Calculated properties

HSE06 on r2SCAN geometries run on Ga2O3 in the amorphous phase, Ga atom (with a share of the trapped electrons; neighbours O at 1.93, 1.93 and 1.94 Å; nearest metal Ga at 2.46 Å; 1.14 Å from the defect) at an O vacancy (charge 0; the missing O was bonded to 3 Ga; nearest metals Ga at 1.1 Å, Ga at 1.7 Å, Ga at 2.6 Å, Ga at 3.1 Å and Ga at 3.5 Å) (remark: such values missed their lab check; a learned potential made the glass) finished: ⁷¹Ga quadrupolar coupling constant C_Q = -17.1 MHz, asymmetry ηQ of the quadrupole coupling tensor = 0.52
HSE06 on r2SCAN geometries run on amorphous InGaZnO4 of low density (5.53 g/cm³), Ga atom (bonded to 5 O at 1.86 to 2.13 Å), defect-free, quenched sample 3 (remark: such values missed their lab check; a learned potential made the glass) finished: ⁷¹Ga quadrupolar coupling constant C_Q = 16.3 MHz
HSE06 on r2SCAN geometries run on a-In-Ga-O (cation ratio In:Ga = 1:1), Ga atom (bonded to 5 O at 1.86 to 2.04 Å), pristine, quenched model 4 (remark: such values missed their lab check; a learned potential made the glass) finished: ⁷¹Ga quadrupolar coupling constant C_Q = 6.9 MHz
r2SCAN run on a-Ga-Zn-O (cation ratio Ga:Zn = 1:1), Ga atom (bonded to 4 O; 3.50 Å from the defect) at an O vacancy holding one H (charge -1; as H on metal; the missing O was bonded to 1 Ga and 3 Zn; nearest metals Ga at 1.5 Å, Zn at 1.7 Å, Zn at 1.8 Å, Zn at 2.0 Å and Ga at 3.3 Å) (remark: such values missed their lab check; a learned potential made the glass; metals trap two of the electrons, and in HSE06 such forms are almost never as stable as charge +1) finished: ⁷¹Ga quadrupolar coupling constant C_Q = 13.3 MHz, asymmetry ηQ of the quadrupole coupling tensor = 0.50
r2SCAN with semicore states run on amorphous In-Ga-Zn oxide (In:Ga:Zn = 2:2:1), Ga atom (bonded to 4 O at 1.83 to 1.86 Å) (the highest in coupling of 3 such), defect-free, quenched sample 8 (remark: such values missed their lab check; a learned potential made the glass) finished: ⁷¹Ga quadrupolar coupling constant C_Q = 12.9 MHz
LAK on r2SCAN geometries run on amorphous mixed oxide of indium, gallium and zinc in the atomic proportions 1:4:1, Ga atom (bonded to 4 O; 2.54 Å from the defect) at interstitial H (charge +1; as a hydroxyl; nearest metals Ga at 2.3 Å, Zn at 2.5 Å, Ga at 2.5 Å, Ga at 2.5 Å and Zn at 2.8 Å) (remark: such values missed their lab check; a learned potential made the glass) finished: ⁷¹Ga quadrupolar coupling constant C_Q = 16.2 MHz
r2SCAN run on amorphous mixed oxide of indium, gallium and zinc in the atomic proportions 1:3:2, Ga atom (neighbours O at 1.84, 1.92, 1.96 and 1.99 Å; H at 1.80 Å; nearest metal Zn at 2.87 Å; 1.8 Å from the defect) at an O vacancy holding one H (charge +1; as H on metal; the missing O was bonded to 2 In and 1 Ga; nearest metals Ga at 1.8 Å, In at 2.1 Å, In at 2.2 Å, Ga at 3.1 Å and Ga at 3.2 Å) (remark: such values missed their lab check; a learned potential made the glass) finished: ⁷¹Ga quadrupolar coupling constant C_Q = 7.9 MHz, asymmetry ηQ of the quadrupole coupling tensor = 0.70
LAK on r2SCAN geometries run on amorphous mixed oxide of indium, gallium and zinc in the atomic proportions 1:3:6, Ga atom (bonded to 4 O; to 5 O without the defect; 2.31 Å from the defect) at an O vacancy holding one H (charge +1; as H on metal; the missing O was bonded to 2 Ga and 1 Zn; nearest metals Ga at 1.8 Å, Zn at 2.3 Å, Ga at 2.3 Å, Zn at 3.1 Å and Ga at 3.1 Å) (remark: such values missed their lab check; a learned potential made the glass) finished: ⁷¹Ga quadrupolar coupling constant C_Q = 23.2 MHz
r2SCAN run on a-Ga-Zn-O (cation ratio Ga:Zn = 5:1), Ga atom (bonded to 4 O; 3.66 Å from the defect) at an O vacancy (charge 0; the missing O was bonded to 2 Ga and 1 Zn; nearest metals Ga at 1.6 Å, Ga at 1.8 Å, Zn at 2.5 Å, Ga at 3.0 Å and Ga at 3.3 Å) (remark: such values missed their lab check; a learned potential made the glass) finished: ⁷¹Ga quadrupolar coupling constant C_Q = 11.9 MHz, asymmetry ηQ of the quadrupole coupling tensor = 0.49